Calculated properties

At the r2SCAN level, ZnAuAgCl4 (space group No. 82) shows an ε_∞ (isotropic average) of 3.440 and a long-wavelength index of refraction (isotropic average) of 1.855.

At the r2SCAN level, Sr2GeO4 (space group No. 11) (at 2 GPa) shows an ε_∞ (isotropic average) of 3.118 and a long-wavelength index of refraction (isotropic average) of 1.766.

According to PBEsol, chalcopyrite ZnGeP2 (space group I-42d) (-1% biaxial strain in the (110) plane) (remark: doubtful) has an ε_∞ (isotropic average) of 12.15 and a long-wavelength index of refraction (isotropic average) of 3.486. Experimentally, unstrained ZnGeP2 (chalcopyrite, I-42d) has an electronic permittivity of 10.07 and a refractive index of 3.1 (mid-infrared).

According to r2SCAN+D4, BiSrBaSbO6 (space group No. 8) has an ε_∞ (isotropic average) of 4.761 and a long-wavelength index of refraction (isotropic average) of 2.182.

At the r2SCAN level, Pb2SbAsO4I2 (space group Amm2) shows an ε_∞ (isotropic average) of 6.155 and a long-wavelength index of refraction (isotropic average) of 2.481.

At the r2SCAN+D3(BJ) level, Zn2LuSbSO5 (space group No. 1) shows an ε_∞ (isotropic average) of 4.743 and a long-wavelength index of refraction (isotropic average) of 2.178.

According to PBEsol, TlFrBr2 (space group No. 166) has an ε_∞ (isotropic average) of 3.667, a long-wavelength index of refraction (isotropic average) of 1.915 and an extraordinary minus ordinary refractive index of -0.061.

According to r2SCAN+D3(BJ), GaInZn4O7 (space group No. 194) (-2.4% biaxial strain in the (11-20) plane) has an ε_∞ (isotropic average) of 4.114 and a long-wavelength index of refraction (isotropic average) of 2.028.

According to SOGGA, ScHgRbF6 (space group No. 149) has an ε_∞ (isotropic average) of 2.259, a long-wavelength index of refraction (isotropic average) of 1.503 and an extraordinary minus ordinary refractive index of -0.125.

According to BLYP, MgCsRbBr2Cl2 (space group No. 107) has an ε_∞ (isotropic average) of 2.788, a long-wavelength index of refraction (isotropic average) of 1.670 and an extraordinary minus ordinary refractive index of -0.002.

At the r2SCAN level, ZnCu2Cl4 (space group No. 111) shows an ε_∞ (isotropic average) of 3.670 and a long-wavelength index of refraction (isotropic average) of 1.916.

According to r2SCAN+D3(BJ), AlLuY2O6 (space group No. 148) has an ε_∞ (isotropic average) of 3.986, a long-wavelength index of refraction (isotropic average) of 1.997 and an extraordinary minus ordinary refractive index of -0.133.

According to r2SCAN, Zn2Cu4Si2Se5S3 (space group No. 1) (+2.25% shear strain between [001] and [100]) (remark: doubtful) has an ε_∞ (isotropic average) of 7.441 and a long-wavelength index of refraction (isotropic average) of 2.728.

According to PBEsol+U, LiNbO3-type TiZnO3 has an ε_∞ (isotropic average) of 5.464, a long-wavelength index of refraction (isotropic average) of 2.337 and an extraordinary minus ordinary refractive index of -0.114.

At the r2SCAN level, Al2GaInSb3As (space group No. 8) (remark: doubtful) shows an ε_∞ (isotropic average) of 11.91 and a long-wavelength index of refraction (isotropic average) of 3.452.

According to r2SCAN, ordered Al0.25Ga0.75O (space group No. 1) has an ε_∞ (isotropic average) of 3.927 and a long-wavelength index of refraction (isotropic average) of 1.982.